We ran r2SCAN+rVV10 on the reaction Ge-H* + MoO2Cl2 → Ge-MoO2Cl* + HCl (ligand exchange on a hydrogen-ended surface) on Ge(111), with one H on each top Ge atom (periodic surface cell, 1.25 nm²) and found that its length of the newly formed Mo-Ge bond in the product is 2.57 Å.